Formula  Space group  Case  Theory  Remark  Result
NbSi2(10-12)-Si surface carrying an atomic N adlayer  -  slab cell with a surface area of 1.53 nm²  RPBE//rev-vdW-DF2  not checked against measurements; the surface itself rearranges; at best metastable in rev-vdW-DF2; may be far too high, as forms that rebuild the surface were set aside  E_form per adsorbate (mean, 14.3 nm⁻², N2(g) reference) -0.18 eV; E_form per adsorbate (mean, 15.0 nm⁻², N2(g) reference) -0.12 eV
gaseous 1,3-C4H6  -  name: 1,3-butadiene  B2GP-PLYP-D3(BJ)//ωB97X-D3(BJ)  -  ionization energy without geometry relaxation 9.03 eV; adiabatic ionization energy (AIE) 8.81 eV
polar Pca2₁ phase of ZrO2 with 6.25 cat.% Al and compensating vacancies on 1.56% of O sites  -  (111) film, +2% biaxial strain, Zr30Al2O63 SQS cell, single domain, axis 1 = long axis, axis 3 ∥ P (fluorite reference)  DFT-r2SCAN  not checked against measurements  elastic stiffness constant C11 261 GPa; elastic stiffness constant C22 333 GPa; elastic stiffness constant C33 365 GPa; elastic stiffness constant C23 115 GPa; elastic stiffness constant C13 74 GPa; elastic stiffness constant C12 87 GPa
Mo (110), bare  -  reaction MoO2(acac)2 → C10H13MoO6* + H* (by C-H scission; MoO2(acac)2 = bis(acetylacetonato)dioxomolybdenum) at a full inhibitor layer of bis(dimethylamino)dimethylsilane (bound by SiMe2(NMe2)2 → SiC6H17N2* + ½ H2; 2.0 per nm²), less one molecule per cell,, in-plane cell area 1.54 nm²  rev-vdW-DF2//r²SCAN+rVV10  not checked against measurements  apparent barrier (transition state vs. separated reactants) -4.37 eV; activation energy E_a referenced to the adsorbed state 0.67 eV; change in transition-state energy on inhibition, inhibited minus uninhibited, most favourable site on each surface 1.46 eV; E(adsorbed products) − E(separated reactants) -5.12 eV
reaction Rh(chd)* → Rh(cyclo[CH2CHCHCHCHCH])* + H* on Rh(211)  -  chd: 1,3-cyclohexadiene  harmonic transition-state theory on optB88-vdW//rev-vdW-DF2  the same calculation in rev-vdW-DF2 missed its lab check on barriers  log10(k_1/s⁻¹), forward step, T = 200 °C 9.7; log10(k_1/s⁻¹), forward step, T = 300 °C 10.3; log10(k_1/s⁻¹), forward step, T = 400 °C 10.7; log10 of the reverse rate constant in s⁻¹ at 300 °C, per site at unit coverages 6.5
polar orthorhombic (Pca21) Hf0.5Zr0.5O2 with Ca on 6.25% of the cation sites and compensating vacancies on 3.12% of the O sites  -  (111) film at 0% biaxial strain, one quasi-random Hf15Zr15Ca2O62 cell  DFT (LDA)  not checked against measurements  lattice constant a 5.196 Å; unit-cell edge b 5.005 Å; unit-cell dimension along the c axis 5.059 Å
gaseous SiHBr3  -  name: tribromosilane  ωB97M-V//ωB97X-D3(BJ)  not checked against measurements  EA (adiabatic) 0.91 eV; anion VDE 2.73 eV
Ga–As oxidation by H2O2(aq) in GaAs modeled as the Ga(OH)2(H2O)-AsH2 cluster  -  stepwise oxidation, etchant concentration 1 mol/L, no extra explicit H2O  r²SCAN-D4/SMD//B3LYP-D4  this method missed its lab check; includes the metal's uptake of water; the metal may hold too few waters  ΔG_RC relative to isolated reactants (T = 25 °C) 6.3 kJ mol⁻¹; Gibbs energy of the first transition state relative to the separated reactants (Ga-O forms, Ga-O breaks and H transfer, 25 °C) 51.6 kJ/mol; G(intermediate) − G(separated reactants) at 25 °C (bond intact, new non-aqua ligand on the metal) 6.3 kJ mol⁻¹; Gibbs energy of the second transition state relative to the separated reactants (Ga-O forms, As-O forms, Ga-As breaks, O-O breaks and 2 H transfers, 25 °C) 65.5 kJ/mol; free energy of the product complex with respect to the isolated reactants at 25 °C -302.3 kJ mol⁻¹
amorphous In-Ga-Zn oxide (In:Ga:Zn = 1:3:6)  -  O atom (neighbours Ga at 1.84 Å (which has 4 O), Ga at 1.87 Å (5 O), Zn at 1.92 Å (4 O)), defect-free, quenched sample 4, 1 eV broadening, energy scale calibrated to ZnO's measured peak  r²SCAN with a full core hole  such values missed their lab check; a learned potential made the glass  E_onset (O K-edge, σ = 0.25 Mb) 532.73 eV; O K-edge absorption centroid position in the 528–548 eV window 538.69 eV; O K-edge XAS peak position (1st of 2 peaks) 537.4 eV; O K-edge NEXAFS peak energy (2nd peak out of 2) 542.4 eV
gaseous SnH3(SMe)  -  name: trihydrido(methanethiolato)tin  CCSD(T)//ωB97X-D3(BJ)  not checked against measurements  ionization energy without geometry relaxation 8.95 eV; adiabatic ionization energy (AIE) 8.63 eV; EA (adiabatic) 0.17 eV; anion VDE 1.48 eV
rhombohedral IGZO  R3m  gold substitutional on zinc, modeled as ordered, q = +1 defects at 1E20/cm³, no phonon scattering by electrons or holes  HSE06 (partly with r²SCAN force constants) + T-matrix and Boltzmann transport  the same calculation in r2SCAN missed its lab check on dopants that give free carriers; the defect's scattering is probably a little low; the real, disordered material conducts heat much less well  lattice thermal conductivity perpendicular to the c axis at 300 K 18.2 W/(m K); κ_ph(300 K) along c 14.7 W/(m K)
α-cristobalite SiO2(101) with 4.9 single silanols per nm²  -  surface O atom (bonded to H and Si, and to Hf of the adsorbate; level with the adsorbate-free surface's top heavy atom) beside the adsorbed product of the step Hf-O-H* + HfCl4 → Hf-O-HfCl3* + HCl (earlier: HfCl4 binds at O-H and loses Cl as HCl, then H2O replaces the grafted group's Cl with OH, releasing HCl (three times)), coverage 0.61 per nm²  PBEsol ΔSCF on r²SCAN+rVV10 geometries  its lab check passed, but had no case like this; the product may have lower forms  binding energy E_b of the oxygen 1s level with respect to the vacuum level of the surface without adsorbates (calibrated to one measured line) 539.72 eV; O 1s binding energy shift relative to the substrate peak 1.78 eV